Computed values

At the r²SCAN+rVV10 level, Fm-3m VH2(111) on Pnnm NiSb2(010) shows a work of separation of 1.04 J/m^2, a shortest interatomic distance across the interface of 2.14 Å and a contact potential difference V_CPD of -0.14 eV. According to r²SCAN+rVV10, P4/mmm FePt(101) on P63/mmc Hf(0001) has a work of separation of 4.79 J/m^2, a shortest interatomic distance across the interface of 2.62 Å and a contact potential difference V_CPD of 0.27 eV. At the r²SCAN+rVV10 level, Fm-3m ThP(100) on I-4 Cu2ZnGeTe4(001) (remark: this method failed a lab check: work of separation) shows a work of separation of 1.55 J/m^2. At the r²SCAN with HSE06 band edges level, Zr2Ga on ZnO(10-10) (remark: this method failed its lab check) shows an E_c − E_F at the interface of -0.12 eV and an E_F − E_v at the interface of 2.62 eV. According to r2SCAN meta-GGA, amorphous SiO2/largely crystalline HfO2 with an oxide layer of 75% Sc and 25% Mo (remark: a learned potential made the glass) has a threshold voltage shift of -0.052 V, a thickness increase of 2.679 Å and an E_form per cation w.r.t. crystalline oxide of 0.107 eV. At the r²SCAN+rVV10 with HSE06 band edges level, P-4m2 CdZnTe2 (100) [zincblende (110)]/Pnnm tetraindium tritelluride (010) shows a valence band step from In4Te3 to CdZnTe2 of -0.48 eV and a conduction band step from In4Te3 to CdZnTe2 of 0.59 eV. According to r²SCAN+rVV10, Pnnm copper diselenide (101) deposited on Pca2_1 PtGeSe (010) has a shortest interatomic distance across the interface of 2.51 Å and an interfacial dipole energy of -0.37 eV. According to HSE06+SOC, the Cd0.375Mg0.625Se0.0625Te0.9375/Hg0.3125Cd0.625Mg0.0625Se0.0625Te0.9375 heterojunction, coherently strained to (001)-oriented CdTe has a conduction band step from Cd0.375Mg0.625Se0.0625Te0.9375 to Hg0.3125Cd0.625Mg0.0625Se0.0625Te0.9375 of -0.944 eV, a valence band step from Hg0.3125Cd0.625Mg0.0625Se0.0625Te0.9375 to Cd0.375Mg0.625Se0.0625Te0.9375 of -0.477 eV, a calculated energy gap of Cd0.375Mg0.625Se0.0625Te0.9375 of 2.158 eV and a calculated energy gap of Hg0.3125Cd0.625Mg0.0625Se0.0625Te0.9375 of 0.737 eV. According to r²SCAN+rVV10 with HSE06 band edges, R3m nickel(II) sulfide (02-21)/Pa-3 platinum diarsenide (110) (remark: this method failed a lab check: a barrier's change between two metals on one substrate) has an E_c − E_F at the interface of 0.24 eV. According to r²SCAN+rVV10, gold (111)/yttrium fluoride (001) has an interface spacing of 2.46 Å. At the r2SCAN meta-GGA level, the hafnium silicate/crystalline Pt3Hf interface, with 7 interfacial O atoms per nm² (remark: a learned potential made the glass) shows a separated-electrode WF of 5.172 eV and an unrelaxed work of separation of 2.441 J/m^2. According to r²SCAN+rVV10 with HSE06 band edges, platinum (110)/1L MoSSe (S side down) (remark: this method failed a lab check: a barrier's change between two contacts, against spectra) has an E_c − E_F at the interface of 0.755 eV and an E_F − E_v at the interface of 1.192 eV. According to r2SCAN meta-GGA, B substituting for Si at the β-Si3N4/Si(111) interface (1.95×10¹⁴ atoms/cm²) (remark: another sort of site lies lower; a nearly equal site gives another shift; an idealized interface; this method failed its lab check) has an E(Si site, interior of Si) − E(main interface site) of 0.13 eV, an energy at the substitutional site in the sixth Si atomic layer relative to the main interface site of 0.10 eV, an E(Si site, 3rd atomic layer of Si) − E(main interface site) of 0.00 eV, a relative energy (Si site in the 2nd Si atomic layer vs. main interface site) of 0.01 eV, an energy difference ΔE for Si-site substitution in the first Si atomic layer, measured from the main interface site of 0.05 eV and a ΔE(X_N, bulk β-Si3N4), referenced to the main interface site of 1.37 eV. According to r2SCAN meta-GGA, a Ti3Rh5 contact on InAlAs2 (001) has an energy per unit interface area of 0.75 J/m^2. According to HSE06 hybrid DFT, substitutional Pt on the Ni site at the NiGe(010)/Ge(001) interface (1.55×10¹⁴ atoms/cm²) (remark: an idealized interface; the same calculation in r2SCAN failed its lab check) has a segregation energy E_seg from the NiGe interior of -0.36 eV. At the r²SCAN+rVV10 level, platinum (001)/Mg-terminated potassium magnesium fluoride (001) shows an interface spacing of 2.59 Å.